Computed values

With DFT-r2SCAN, we obtain for a Zn atom (neighbours O at 1.91, 1.96, 1.99 and 2.03 Å; nearest metal Zn at 2.91 Å) in amorphous InGaZnO4 quenched at 270 K/ps (defect-free, quenched sample 2) (remark: not checked against measurements; a learned potential made the glass) an initial-state Zn 1s core-level shift (CLS) from the mean Zn binding energy in the defect-free film of -0.06 eV.
Calculations on the reaction Ru(tmm)(CO)3 → Ru(tmm)(CO)2* + CO (Ru(tmm)(CO)3 = tricarbonyl(trimethylenemethane)ruthenium) at a full inhibitor layer of benzotriazole (bound by benzotriazole + OH* → C6H4N3* + H2O; 2.1 per nm²), less one molecule per cell, on a-SiO2 with a surface OH coverage of 4.1 per nm² (1.45 nm² cell) with ωB97M-V//r2SCAN+rVV10 (remark: not checked against measurements; one patch of a glass that a learned potential made; the reference layer relaxed to a lower form; the slab has a lower form) yield a reaction energy from the separated reactants to the adsorbed products of 0.54 eV and a reaction energy from the separated reactants to the separated products of 0.84 eV.
With r2SCAN+rVV10//rev-vdW-DF2, we obtain for the reaction step from MoOCl4* and SiH3* to MoOCl3* and SiH3Cl* on the Mo(321) facet (remark: this method puts whole depositions too far uphill) a ΔE_rxn (species adsorbed separately) of 0.20 eV.
With r2SCAN+rVV10, we obtain for Co_3 cluster on the clean m-HfO2(-111) surface (lowest form found, unreacted with the surface) (remark: this method missed its lab check; rests on an intact structure that is metastable against reacting with the surface) an energy gain per atom on clustering of isolated adatoms (positive if clustering is favourable) of 0.90 eV and a detachment energy of one atom to an isolated adatom of 1.38 eV.
With RPBE, we obtain for symmetric [1-100] tilt GB on the (11-22) plane in hcp Ru (remark: the same calculation in r2SCAN missed its lab check) a specific grain boundary energy of 0.707 J m⁻².
With dielectric-dependent r2SCAN hybrid on r2SCAN geometries, we obtain for interstitial Cr at the Frank partial of interstitial type in Si (Fd-3m) (Burgers vector 1/3⟨111⟩, line along ⟨110⟩, fault plane (111), core structure: 5/7 ring, with every atom fourfold, one defect per 15.4 Å of line) (remark: the same calculation in r2SCAN missed its lab check) a segregation energy to the dislocation for charge state +1, sign chosen so that positive means attraction of 0.42 eV.
With binary-encounter-Bethe (BEB) theory on Hartree-Fock orbitals with an ωB97M-V threshold, we obtain for gaseous GaF2Br (name: bromodifluorogallium) (remark: not checked against measurements) a total EI cross section (12 eV) of 0.0172 Å², a total EI cross section (15 eV) of 0.632 Å², a total EI cross section (20 eV) of 2.06 Å², a total EI cross section (30 eV) of 4.46 Å², a total EI cross section (50 eV) of 6.71 Å² and a total EI cross section (70 eV) of 7.47 Å².
Calculations on O-site F (FO) in m-O2Zr (charge 0, spin 1/2, on the O site with 3 Zr at a mean 2.09 Å, about C1 symmetry, nucleus: Zr with 7 O at 2.08 to 2.27 Å, 3.25 Å from the atom with the most spin) with DFT-HSE06 (remark: not checked against measurements) yield an e²qQ/h (⁹¹Zr) of -15.3 MHz and an EFG asymmetry parameter η of 0.36.
Calculations on the reaction 1/2 [RhCl(CO)2]2(g) + 4 SiH2Cl2(g) → RhSi(s) + 3 SiHCl3(g) + 2 CO(g) + 5/2 H2(g) with rev-vdW-DF2 (remark: this method missed its lab check, putting depositions too far uphill) yield a reaction energy (electronic) of -1.10 eV, a Δ_rG at 200 °C, p_i = 1 bar for every gas of -2.88 eV, a Δ_rG at 300 °C, p_i = 1 bar for every gas of -3.21 eV and a Δ_rG at 400 °C, p_i = 1 bar for every gas of -3.54 eV.
Calculations on an O interstitial (O_i) in 4H-CSi (in the lowest form on its migration path) with DFT-HSE06 (remark: a rival form or path lies close; not checked against measurements) yield a defect relaxation volume for q = 0 of 9.8 Å^3.
With LC-ωPBE-D3(BJ)/SMD//B3LYP-D4, we obtain for the aqueous SiH(SiH3)2-H + H2F3⁻ reaction (Si-H cleavage, Si cluster model) (3 further explicit waters, etchant at 1 mol/L, associative path) (remark: this method missed its lab check) a relative Gibbs energy of the pre-reactive complex (25 °C, separated reactants as zero) of 28.3 kJ mol⁻¹, a Gibbs energy change at 25 °C on going from the separated reactants to transition state 1 (Si-F formation accompanied by 2 H transfers) of 75.8 kJ mol⁻¹, a ΔG_IM relative to the sum of the isolated reactants (adduct intermediate, T = 25 °C) of 74.3 kJ mol⁻¹, a G(TS2) − G(separated reactants) for Si–H cleavage with 2 H transfers at 25 °C of 83.5 kJ mol⁻¹ and a relative Gibbs energy of the post-reaction complex (25 °C, separated reactants as zero) of -29.9 kJ mol⁻¹.
With rev-vdW-DF2//r2SCAN+rVV10, we obtain for the reaction O-H* + Mo(NMe2)4 → O-Mo(NMe2)3* + HNMe2 (Mo(NMe2)4 = tetrakis(dimethylamido)molybdenum) at a full inhibitor layer of (dimethylamino)trimethylsilane (bound by SiMe3(NMe2) + H* → SiC3H9* + C2H7N; 2.7 per nm²), less one molecule per cell, on a-Al2O3 with a surface OH coverage of 7.2 per nm² (1.11 nm² cell) (remark: not checked against measurements; one patch of a glass that a learned potential made; the slab has a lower form) a reaction energy from the separated reactants to the adsorbed products of -0.41 eV and a reaction energy from the separated reactants to the separated products of -0.33 eV.
With DFT-r2SCAN, we obtain for NiSi (MnP-type), (110) twin boundary, Ru on Si site (substituting for Si 3.3 Å from the boundary plane, one solute atom per 0.68 nm²) (remark: not checked against measurements) a solute segregation energy, referenced to a substitutional site in bulk NiSi (negative values favour segregation) of -0.42 eV.
Calculations on the reaction Si2* → 2 Si* on Si-terminated tetragonal WSi2(112) with rev-vdW-DF2 (remark: not checked against measurements; the surface itself rearranges) yield a ΔE_rxn (species adsorbed separately) of 0.19 eV.
With PBEsol ΔSCF on r2SCAN geometries, we obtain for a vacancy on the W sublattice (VW) in 2H-Se2W (2H polytype, at the measured lattice, charge 0, atom: W with 6 Se at 2.44 to 2.56 Å, 3.3 Å from the defect) (remark: such values missed their lab check, which had only other elements; the ground state's spin is unsure; less sure, as charge may have moved towards the hole) a change in tungsten 4f binding energy from its perfect-crystal value of 0.10 eV.
Calculations on the reaction N-H* + WF6 → N-WF5* + HF at a full inhibitor layer of acetylacetone (enol) (bound by Hacac + NH2* → C5H7O2* + NH3; 3.4 per nm²) on amorphous Si3N4 with 4.3 NH2 and 4.3 NH per nm² (1.16 nm² cell) with rev-vdW-DF2//r2SCAN+rVV10 (remark: not checked against measurements; a structure isn't fully relaxed; from a constrained structure, not a true saddle; its edge-sharing tetrahedra may be unusually reactive; its electronic state is in doubt; one patch of a glass that a learned potential made; the slab has a lower form) yield a transition-state energy relative to the adsorbed state of 3.82 eV.